DFT results

With DFT (PBE), we obtain for Pt substituting for Os in LuOs3B2 in P6/mmm (1 in 18) (remark: doubtful: it includes the strain energy of another functional's geometry) a ΔE_sub of -0.73 eV.